Relaxed structures from a DFT study of Hf on In's site near the interface of amorphous HfO2 on amorphous In3GaZn2O8

They can include metastable forms and reference structures, such as a clean host or a free molecule. Learned potentials proposed many of the starting structures, and made any amorphous part.

A periodic cell (Ga10Hf41In29O160Zn20, net moment 1 μB), relaxed in HSE06:
260
Lattice="11 0 0 0 11 0 0 0 26.6804" pbc="T T T"
O 4.34 5.782 0.323
In 1.719 9.237 0.264
O 5.04 0.038 0.524
O 3.487 8.292 0.711
Ga 0.827 4.073 0.751
O 10.496 5.384 0.91
In 9.653 1.812 0.952
Zn 5.062 1.896 1.108
O 0.426 7.764 1.108
O 7.034 5.315 1.427
Zn 6.907 7.405 1.416
O 7.421 9.675 1.458
O 8.863 7.359 1.565
In 9.605 9.403 1.793
In 1.907 0.945 1.909
O 0.588 2.577 1.893
O 0.692 10.214 1.882
O 1.94 5.062 1.965
In 4.851 9.534 1.961
In 3.663 6.536 2.103
Zn 7.209 0.419 2.292
O 3.557 2.165 2.434
Zn 5.931 4.148 2.445
In 8.897 5.274 2.354
Ga 0.74 6.458 2.409
O 9.222 0.417 2.48
O 6.447 2.3 2.505
O 9.179 3.225 2.834
O 5.385 7.638 2.751
O 3.107 10.421 2.919
Zn 3.022 3.829 3.277
O 2.122 7.366 3.273
O 4.604 5.054 3.454
O 5.764 10.72 3.554
O 10.502 5.956 3.663
In 1.522 9.262 3.694
Zn 4.2 0.858 3.847
O 10.251 9.107 3.886
Zn 7.739 2.442 3.976
In 10.998 3.391 4.015
O 0.616 1.331 4.338
O 7.906 5.639 4.26
In 9.923 0.128 4.524
In 5.755 6.603 4.662
In 9.227 7.407 4.665
O 1.851 4.015 4.773
O 7.263 8.108 4.901
O 7.993 0.7 4.966
In 6.619 9.956 5.336
O 3.45 1.332 5.51
O 7.1 3.122 5.715
O 3.82 6.921 5.695
O 9.888 3.766 5.757
O 1.834 9.322 5.754
Ga 8.068 4.702 5.882
In 2.61 5.271 6.219
In 1.502 1.125 6.251
O 6.321 5.541 6.37
O 4.728 9.727 6.367
Ga 3.334 8.488 6.521
O 10.629 0.039 6.564
O 9.908 7.891 6.563
Ga 4.231 0.43 6.919
Zn 5.505 3.61 6.892
In 7.611 1.436 6.971
Zn 0.305 9.166 6.975
O 7.448 10.372 7.231
O 5.551 1.592 7.409
O 3.833 4.292 7.512
O 8.845 5.292 7.493
O 0.992 5.402 7.53
Hf 10.571 3.965 7.687
O 2.701 0.325 7.928
O 0.85 2.363 7.88
Ga 9.122 7.056 7.954
O 9.097 2.339 8.067
Zn 6.295 6.085 8.18
O 2.787 8.104 8.252
In 10.211 0.493 8.585
O 7.515 7.547 8.747
O 6.319 4.101 8.819
O 0.461 9.741 8.882
Zn 1.468 6.727 8.994
In 6.996 9.643 9.091
Zn 2.119 1.917 9.342
O 10.405 7.004 9.289
Zn 5.419 1.319 9.421
In 2.61 9.787 9.527
In 4.291 4.46 9.565
O 4.993 10.392 9.587
O 7.297 1.27 9.713
O 10.051 4.236 9.724
In 7.992 3.367 9.76
O 5.247 6.426 9.846
O 9.009 10.021 9.756
O 3.976 2.447 9.889
O 2.642 5.649 10.248
Ga 10.498 8.782 10.278
O 10.406 1.196 10.5
O 2.295 0.443 10.738
O 1.305 8.01 10.73
Ga 9.793 5.903 10.777
In 6.988 7.04 10.999
O 8.013 5.253 11.144
O 1.633 2.961 11.161
In 3.752 7.176 11.151
O 6.624 9.059 11.161
In 8.502 0.582 11.259
O 9.148 7.65 11.326
O 3.548 9.145 11.548
In 10.608 3.011 11.594
Ga 5.146 10.119 11.555
Zn 0.74 0.368 11.839
O 8.517 2.712 11.758
In 3.55 1.907 11.917
O 4.034 4.059 12.103
In 2.021 4.771 12.104
O 10.853 5.199 12.148
O 10.786 9.677 12.089
O 5.42 0.88 12.22
O 5.396 6.739 12.551
In 1.312 8.317 12.796
Zn 8.039 4.208 12.908
O 8.05 10.694 13.028
In 9.107 8.79 13.085
O 10.818 1.5 13.151
O 2.588 6.581 13.164
Ga 4.961 5.086 13.274
O 2.614 1.002 13.559
O 5.198 9.852 13.668
O 6.383 4.088 13.795
O 10.686 7.471 13.847
O 1.22 3.917 13.937
Zn 5.864 8.043 13.985
O 7.723 7.726 14.092
Hf 6.354 0.415 14.218
Zn 3.369 10.365 14.334
O 9.193 4.584 14.413
Hf 10.966 5.567 14.372
O 2.232 8.763 14.649
Zn 9.787 0.726 14.708
Hf 1.19 2.018 14.687
O 4.313 5.297 15.009
O 5.208 1.926 15.097
Hf 3.127 6.995 15.348
O 8.071 0.451 15.391
O 0.495 10.949 15.387
Zn 8.287 6.72 15.577
O 10.443 2.437 15.658
O 4.888 7.975 15.674
Hf 5.82 3.898 15.776
O 1.48 5.903 15.81
O 2.462 2.379 16.226
O 10.006 5.948 16.244
O 5.858 10.764 16.18
O 3.117 10.719 16.287
O 7.483 2.809 16.384
Hf 9.256 3.861 16.437
O 6.949 5.452 16.385
Hf 1.371 9.737 16.683
Hf 4.342 1.211 16.85
O 7.642 7.943 17.062
O 2.472 7.828 17.246
Hf 5.811 8.936 17.202
Hf 7.786 0.924 17.32
O 4.662 3.393 17.34
O 10.793 8.293 17.378
O 0.142 4.118 17.591
Hf 0.647 6.418 17.639
O 9.472 10.695 17.668
Hf 2.022 3.322 17.908
O 9.249 2.092 18.235
O 8.64 4.666 18.211
O 5.946 1.274 18.322
Hf 9.043 8.817 18.345
Hf 7.085 6.027 18.351
O 5.313 7.397 18.433
O 4.498 9.902 18.524
O 7.221 10.03 18.518
O 1.29 10.68 18.472
O 3.365 1.891 18.676
O 2.186 5.191 18.701
O 0.901 2.144 19.119
Hf 10.49 0.578 19.227
O 5.981 4.813 19.322
Hf 10.059 3.691 19.432
Hf 3.637 8.158 19.414
Hf 5.245 3.001 19.45
O 10.695 5.892 19.498
O 8.353 7.198 19.496
O 1.525 7.737 19.752
O 10.024 9.5 19.994
Hf 5.897 10.704 20.031
Hf 2.501 0.69 20.093
O 6.831 2.45 20.51
Hf 1.54 5.794 20.633
O 4.519 1.044 20.723
O 9.837 1.956 20.696
O 8.718 4.511 20.722
O 3.638 6.561 20.655
O 2.723 9.732 20.747
O 5.069 9.033 20.904
O 0.64 0.2 20.998
O 0.492 4.007 21.025
Hf 9.311 6.35 21.138
O 4.304 3.696 21.15
Hf 0.714 9.087 21.191
O 7.323 10.638 21.378
O 2.304 1.937 21.715
O 0.118 6.991 21.873
Hf 7.495 3.498 21.998
Hf 0.321 2.159 22.078
O 8.054 7.613 22.095
Hf 4.399 5.499 22.236
O 6.417 5.216 22.388
O 2.263 5.644 22.53
Hf 3.907 9.15 22.607
Hf 4.16 2.158 22.655
Hf 8.223 9.527 22.658
O 1.971 8.571 22.82
O 10.238 9.407 22.79
O 4.212 0.047 23.118
O 8.866 5.364 23.067
O 6.2 2.364 23.252
O 8.904 2.621 23.27
O 4.802 7.381 23.267
O 4.042 4.055 23.636
O 0.601 0.688 23.711
O 0.431 3.261 23.808
Hf 7.276 6.59 23.8
Hf 1.357 6.873 23.822
O 8.628 10.915 24.238
O 7.297 8.65 24.254
O 3.215 1.836 24.558
Hf 9.721 4.223 24.551
Hf 7.546 1.704 24.667
Hf 10.524 10.254 24.684
O 3.763 9.213 24.841
O 6.147 0.198 24.935
O 10.944 5.916 24.905
O 5.766 5.813 24.998
O 2.82 6.316 25.036
O 0.599 8.512 25.234
Hf 4.136 0.13 25.265
Hf 1.172 1.911 25.251
O 8.03 3.518 25.464
O 8.432 6.246 25.471
Hf 3.849 4.346 25.604
Hf 4.502 7.402 25.59
Hf 7.311 9.898 26.066
O 10.855 0.577 26.18
O 10.59 3.124 26.194
O 9.31 9.154 26.209
O 2.159 3.523 26.272
Zn 6.76 4.689 26.306
O 5.266 3.197 26.399
Hf 10.038 7.113 26.363
O 2.38 0.297 26.49
O 6.063 8.306 26.536
O 7.966 0.97 26.615

A periodic cell (Ga20Hf81In59O320Zn40, charge +1), relaxed in HSE06:
520
Lattice="11 11 0 -11 11 0 0 0 26.6804" pbc="T T T"
O 4.346 5.792 0.331
In 1.712 9.246 0.264
O 4.342 16.785 0.329
In 1.723 20.24 0.262
O -5.959 11.042 0.541
O 5.042 11.04 0.532
O -7.516 8.292 0.724
O 3.474 8.297 0.72
Ga 0.836 4.081 0.756
Ga 0.832 15.072 0.754
O -0.485 5.404 0.927
O -0.493 16.39 0.926
In -1.359 1.831 0.953
In -1.336 12.806 0.955
O 0.402 7.8 1.128
Zn -5.949 12.897 1.112
Zn 5.073 12.896 1.107
O 0.418 18.778 1.118
O -3.967 5.314 1.431
Zn -4.098 7.398 1.419
Zn 6.911 7.412 1.426
O -3.959 16.321 1.433
O -3.574 9.674 1.467
O 7.431 9.675 1.472
O -2.145 7.362 1.572
O -2.135 18.361 1.588
In -1.395 9.403 1.797
In -1.387 20.409 1.788
O 0.606 2.594 1.917
O 0.691 10.234 1.898
In -9.096 11.944 1.927
In 1.921 11.95 1.896
O 0.598 13.583 1.914
O 0.7 21.214 1.893
O 1.943 5.075 1.97
In -6.142 9.528 1.963
In 4.848 9.53 1.954
O 1.942 16.061 1.969
In 3.656 6.541 2.104
In 3.663 17.535 2.107
Zn -3.794 11.435 2.256
Zn 7.213 11.421 2.295
In -2.102 5.281 2.357
Ga 0.729 6.466 2.405
O -7.443 13.16 2.444
O 3.562 13.165 2.437
Zn -5.08 15.148 2.415
Zn 5.938 15.142 2.447
In -2.1 16.272 2.359
Ga 0.736 17.456 2.403
O -1.779 11.421 2.491
O 9.235 11.42 2.482
O -4.554 13.306 2.512
O 6.446 13.295 2.515
O -1.824 3.22 2.775
O -5.618 7.635 2.764
O 5.377 7.639 2.759
O -1.816 14.225 2.846
O -7.888 10.414 2.926
O 3.104 10.423 2.919
Zn 3.021 3.831 3.271
O 2.113 7.371 3.27
Zn 3.025 14.83 3.271
O 2.117 18.36 3.272
O 4.607 5.051 3.446
O 4.606 16.048 3.449
O 5.757 10.716 3.548
O -5.227 10.726 3.55
O -0.512 5.993 3.663
In 1.517 9.265 3.681
O -0.496 16.963 3.666
In 1.524 20.256 3.684
O -0.758 9.119 3.893
Zn -6.799 11.848 3.852
Zn 4.198 11.854 3.851
O -0.75 20.107 3.883
In 0.004 3.348 4.004
Zn -3.266 13.439 3.982
Zn 7.768 13.447 3.97
In 0.004 14.385 4.016
O -3.111 5.64 4.247
O 0.65 1.281 4.316
O -3.086 16.64 4.262
O 0.608 12.326 4.353
In -1.083 11.131 4.531
In 9.926 11.126 4.521
In -5.236 6.589 4.663
In 5.748 6.599 4.657
In -1.779 7.402 4.672
In -1.778 18.406 4.652
O 1.847 3.998 4.758
O 1.853 15.017 4.766
O -3.734 8.112 4.887
O 7.262 8.109 4.873
O 7.992 11.683 4.941
O -3.005 11.701 4.978
In 6.604 9.948 5.32
In -4.379 9.956 5.326
O -7.546 12.314 5.515
O 3.441 12.322 5.51
O -1.202 3.675 5.64
O 3.817 6.916 5.677
O -9.177 9.307 5.737
O 1.821 9.324 5.735
O -3.894 14.119 5.72
O 7.059 14.1 5.684
O -1.106 14.762 5.747
O 3.81 17.914 5.679
Ga -2.913 4.656 5.852
Ga -2.932 15.7 5.881
In 2.589 5.265 6.217
In 2.617 16.264 6.222
O -6.271 9.709 6.332
O 4.709 9.724 6.329
In -9.489 12.093 6.256
In 1.501 12.108 6.258
O -4.697 5.516 6.354
O -4.673 16.55 6.36
Ga -7.672 8.481 6.508
Ga 3.323 8.481 6.503
O 10.622 11.012 6.53
O -1.101 18.881 6.547
O -1.11 7.912 6.557
O -0.375 11.028 6.561
Ga -6.758 11.405 6.92
Ga 4.226 11.417 6.923
In 7.606 12.426 6.947
Zn -5.492 14.603 6.892
Zn 5.501 14.599 6.88
Zn 0.309 9.15 6.979
In -3.392 12.431 6.991
Zn 0.291 20.16 6.971
O -3.569 10.366 7.221
O 7.415 10.362 7.2
O -5.45 12.583 7.397
O 5.546 12.577 7.402
O 3.844 4.295 7.496
O -2.195 5.291 7.455
O 1.009 5.494 7.483
O 3.827 15.269 7.507
O -2.149 16.291 7.482
O 0.995 16.398 7.52
In -0.434 3.951 7.663
Hf -0.427 14.962 7.683
O 0.837 2.226 7.919
Ga -1.851 7.019 7.941
O -8.278 11.263 7.916
O 2.691 11.311 7.92
O 0.852 13.356 7.873
Ga -1.886 18.058 7.949
O -1.888 13.332 8.048
O -1.938 2.296 8.07
Zn -4.638 6.035 8.177
O 2.78 8.116 8.23
Zn -4.714 17.093 8.173
O 2.78 19.092 8.23
In -0.785 11.489 8.585
In 10.287 11.567 8.568
O -3.465 7.529 8.738
O 7.509 7.556 8.731
O -4.677 15.106 8.802
O 6.327 15.066 8.815
O 0.45 9.736 8.875
O 0.463 20.752 8.858
Zn 1.466 6.703 8.976
Zn 1.466 17.726 8.993
In -3.996 9.605 9.081
In 7.012 9.68 9.089
O -0.596 6.995 9.292
Zn 2.114 12.915 9.343
O -0.598 18.008 9.274
Zn -5.577 12.311 9.422
Zn 5.414 12.32 9.42
Zn -8.881 12.912 9.362
In -8.406 9.765 9.527
In 2.606 9.773 9.532
In 4.287 4.458 9.555
O -5.971 10.385 9.57
O 4.982 10.389 9.568
In 4.303 15.455 9.558
In -2.984 3.337 9.747
O -2 10.027 9.744
O 9.028 10.027 9.729
O 7.282 12.215 9.721
O -3.694 12.304 9.691
O -0.951 15.239 9.711
O -0.973 4.213 9.788
O -5.736 6.404 9.835
O 5.244 6.424 9.837
In -3.006 14.384 9.758
O -7.02 13.444 9.879
O 3.969 13.445 9.882
O 2.645 5.644 10.248
O 2.647 16.65 10.236
Ga -0.506 8.765 10.272
Ga -0.51 19.802 10.259
O -0.582 1.179 10.521
O -0.598 12.199 10.495
O 1.319 8.018 10.717
O -8.69 11.429 10.74
O 2.287 11.439 10.73
O 1.299 19.024 10.706
Ga -1.209 5.878 10.778
Ga -1.206 16.912 10.769
In -4.003 7.025 11.002
In 6.987 7.051 10.983
O 6.629 9.07 11.144
O 1.63 13.961 11.15
O -2.988 16.259 11.13
In 3.775 18.156 11.149
O 1.643 2.946 11.183
O -2.997 5.244 11.168
In 3.75 7.169 11.155
O -4.372 9.04 11.157
In -2.508 11.591 11.245
O -1.846 7.642 11.323
In 8.518 11.563 11.255
O -1.853 18.655 11.314
O -7.438 9.128 11.512
O 3.558 9.142 11.538
Ga -5.845 10.11 11.54
Ga 5.148 10.122 11.54
In -0.398 3.01 11.581
In -0.391 14.01 11.599
O -2.497 2.685 11.761
Zn 0.734 11.364 11.836
O -2.481 13.72 11.752
Zn -10.244 11.374 11.855
In -7.443 12.906 11.918
In 3.547 12.904 11.913
O 4.041 4.06 12.095
In 2.022 4.765 12.107
O -0.216 9.67 12.076
O 4.034 15.058 12.095
In 2.022 15.769 12.094
O -0.147 16.199 12.134
O -0.21 20.678 12.084
O -0.135 5.211 12.165
O -5.574 11.873 12.2
O 5.41 11.876 12.215
O 5.406 6.741 12.541
O -5.599 6.731 12.553
In 1.307 8.309 12.79
In 1.313 19.311 12.779
Zn -2.962 4.185 12.909
Zn -2.96 15.216 12.902
O -2.955 10.697 13.012
O 8.05 10.681 13.025
In -1.895 8.789 13.077
O -0.183 12.496 13.148
O 2.592 17.58 13.144
In -1.887 19.785 13.082
O -0.177 1.508 13.159
O 2.6 6.585 13.155
Ga 4.965 5.089 13.268
Ga 4.963 16.076 13.274
O -8.383 12.002 13.559
O 2.611 11.999 13.552
O -5.806 9.852 13.659
O 5.202 9.851 13.666
O -4.614 15.088 13.789
O 6.381 15.078 13.799
O -0.31 18.465 13.834
O -0.315 7.477 13.852
O 1.217 14.914 13.923
O 1.232 3.926 13.951
Zn -5.137 8.044 13.983
Zn 5.869 8.044 13.982
O -3.278 7.74 14.098
O -3.273 18.721 14.086
Hf -4.645 11.41 14.213
Hf 6.358 11.413 14.213
Zn -7.633 10.365 14.336
Zn 3.372 10.364 14.328
O -1.81 4.582 14.415
Hf -0.038 5.568 14.371
O -1.806 15.582 14.407
Hf -0.034 16.563 14.367
O 2.232 8.762 14.643
O 2.235 19.759 14.633
Hf 1.194 2.027 14.688
Zn -1.212 11.729 14.708
Zn 9.793 11.731 14.71
Hf 1.192 13.015 14.687
O 4.317 5.299 15.003
O 4.31 16.297 15.006
O -5.791 12.922 15.09
O 5.208 12.922 15.098
Hf 3.131 6.997 15.346
Hf 3.127 17.997 15.344
O -10.503 10.947 15.392
O 0.498 10.953 15.388
O -2.928 11.442 15.385
O 8.075 11.457 15.387
Zn -2.715 6.721 15.576
Zn -2.714 17.72 15.577
O -0.551 2.441 15.667
O -6.113 7.976 15.674
O 4.892 7.976 15.672
O -0.556 13.441 15.654
O 1.48 5.914 15.812
Hf -5.177 14.896 15.77
Hf 5.82 14.896 15.778
O 1.48 16.902 15.803
O -0.997 5.948 16.248
O -5.141 10.763 16.18
O 5.865 10.764 16.182
O -8.533 13.377 16.232
O 2.46 13.379 16.225
O -0.994 16.946 16.239
O -7.88 10.715 16.29
O 3.12 10.717 16.283
Hf -1.745 3.862 16.44
O -4.051 5.451 16.387
O -3.515 13.804 16.379
O 7.482 13.809 16.391
Hf -1.746 14.862 16.437
O -4.045 16.446 16.385
Hf -9.629 9.739 16.686
Hf 1.373 9.738 16.681
Hf -6.658 12.213 16.848
Hf 4.344 12.209 16.849
O -3.359 7.941 17.067
O 7.643 7.941 17.064
Hf -5.189 8.935 17.203
Hf 5.812 8.935 17.203
O 2.468 18.825 17.242
O 2.479 7.832 17.253
Hf -3.214 11.92 17.316
Hf 7.786 11.922 17.318
O -6.327 14.39 17.339
O 4.66 14.392 17.342
O -0.205 8.293 17.381
O -0.207 19.29 17.382
O 0.14 4.12 17.598
Hf 0.645 6.418 17.64
O 0.141 15.119 17.592
Hf 0.646 17.415 17.633
O -1.529 10.694 17.669
O 9.471 10.693 17.672
Hf 2.017 3.321 17.912
Hf 2.022 14.321 17.908
O -1.751 2.089 18.242
O -2.362 4.665 18.218
O -1.752 13.091 18.236
O -2.36 15.665 18.215
Hf -1.957 8.816 18.346
O -5.053 12.273 18.324
O 5.946 12.273 18.325
Hf -1.957 19.816 18.348
Hf -3.916 6.026 18.352
O -5.689 7.397 18.435
O 5.312 7.395 18.433
Hf -3.918 17.026 18.352
O -6.502 9.9 18.529
O 4.498 9.901 18.526
O -3.779 10.03 18.52
O 7.221 10.028 18.523
O -9.71 10.681 18.477
O 1.29 10.682 18.472
O 2.185 5.19 18.707
O -7.633 12.896 18.68
O 3.364 12.891 18.677
O 2.183 16.192 18.704
O 0.9 2.144 19.127
O 0.9 13.146 19.123
Hf -0.513 0.577 19.232
Hf -0.511 11.578 19.227
O -5.017 15.812 19.33
O 5.982 15.811 19.327
Hf -0.945 3.69 19.436
Hf -7.361 8.159 19.418
Hf 3.632 8.156 19.406
Hf -5.755 13.999 19.449
Hf 5.244 13.998 19.449
Hf -0.943 14.691 19.432
O -0.306 5.891 19.506
O -2.649 7.198 19.5
O -0.305 16.895 19.501
O -2.651 18.196 19.5
O 1.52 7.736 19.756
O 1.528 18.74 19.76
O -0.977 9.5 19.997
Hf -5.102 10.705 20.031
Hf 5.898 10.703 20.033
O -0.976 20.499 20
Hf -8.5 11.691 20.095
Hf 2.5 11.688 20.092
O -4.171 13.445 20.516
O 6.828 13.445 20.515
Hf 1.538 5.794 20.635
Hf 1.539 16.796 20.632
O -1.165 1.956 20.704
O -2.28 4.512 20.735
O 3.636 6.564 20.659
O 2.721 9.729 20.749
O -6.481 12.042 20.729
O 4.518 12.043 20.726
O -1.165 12.957 20.699
O -2.278 15.511 20.733
O 3.639 17.559 20.659
O -8.277 9.734 20.757
O -5.932 9.033 20.91
O 5.069 9.033 20.906
O 0.492 4.005 21.033
O -10.36 11.202 21.004
O 0.64 11.201 21
O 0.492 15.007 21.029
Hf -1.691 6.353 21.139
Hf -1.69 17.354 21.138
Hf 0.713 9.087 21.192
O -6.691 14.694 21.157
O 4.307 14.694 21.156
Hf 0.714 20.089 21.196
O -3.679 10.639 21.385
O 7.321 10.638 21.388
O -8.693 12.936 21.723
O 2.305 12.936 21.718
O 0.116 6.992 21.881
O 0.116 17.994 21.88
Hf -3.508 14.496 21.998
Hf 7.49 14.495 21.998
Hf 0.324 2.16 22.078
O -2.949 7.616 22.103
Hf 0.322 13.161 22.073
O -2.946 18.616 22.104
Hf 4.399 5.497 22.234
Hf 4.398 16.497 22.237
O -4.584 5.217 22.394
O -4.582 16.217 22.394
O 2.264 5.643 22.536
O 2.262 16.645 22.535
Hf 3.906 9.15 22.602
Hf -7.094 9.153 22.609
Hf -2.783 9.529 22.665
Hf 8.219 9.53 22.669
Hf -6.84 13.157 22.659
Hf 4.159 13.156 22.654
O 1.968 8.572 22.826
O -0.768 9.41 22.797
O 1.969 19.572 22.829
O -0.766 20.413 22.801
O -2.134 5.37 23.081
O -6.782 11.047 23.13
O 4.216 11.045 23.122
O -2.132 16.37 23.08
O -2.102 2.625 23.28
O -6.203 7.383 23.277
O 4.799 7.382 23.274
O -4.799 13.366 23.265
O 6.199 13.367 23.263
O -2.101 13.624 23.28
O 4.045 4.056 23.644
O 4.039 15.054 23.642
O 0.606 0.688 23.723
O 0.6 11.688 23.716
O 0.428 3.258 23.819
Hf -3.725 6.59 23.803
Hf 1.357 6.873 23.822
O 0.428 14.26 23.815
Hf -3.723 17.591 23.802
Hf 1.356 17.873 23.822
O 7.294 8.649 24.27
O -3.709 8.651 24.266
O -2.377 10.917 24.253
O 8.625 10.917 24.255
Hf -1.277 4.223 24.552
O -7.783 12.835 24.569
O 3.212 12.831 24.561
Hf -1.279 15.223 24.552
Hf -0.478 10.256 24.684
Hf -3.454 12.71 24.676
Hf 7.544 12.71 24.674
Hf -0.476 21.26 24.69
O 3.756 9.215 24.849
O -0.057 5.92 24.913
O -7.247 9.215 24.855
O 6.146 11.2 24.945
O -0.056 16.919 24.915
O -5.234 5.814 25.005
O 5.767 5.819 25.005
O 2.819 6.318 25.048
O -4.854 11.204 24.955
O 2.817 17.316 25.046
O 0.595 8.514 25.242
Hf 1.175 12.914 25.248
O 0.596 19.515 25.244
Hf 1.175 1.915 25.26
Hf -6.864 11.13 25.273
Hf 4.139 11.129 25.264
O -2.956 3.514 25.486
O -2.574 6.256 25.486
O -2.96 14.516 25.483
O -2.573 17.251 25.489
Hf 3.853 4.355 25.609
Hf -6.502 7.403 25.59
Hf 4.5 7.407 25.589
Hf 3.852 15.349 25.607
Hf -3.689 9.896 26.07
Hf 7.309 9.902 26.075
O -0.147 0.587 26.193
O -0.4 3.137 26.213
O -1.689 9.16 26.22
O -0.139 11.579 26.189
O -0.403 14.127 26.21
O -1.69 20.156 26.224
O 2.169 3.523 26.284
Zn -4.234 4.694 26.307
O 2.167 14.516 26.283
Zn -4.227 15.705 26.306
Hf -0.965 7.119 26.365
O -5.73 14.216 26.428
O 5.271 14.201 26.405
Hf -0.962 18.116 26.367
O -8.618 11.3 26.509
O 2.384 11.296 26.501
O -4.949 8.315 26.555
O 6.048 8.32 26.561
O -3.035 11.972 26.64
O 7.958 11.971 26.632
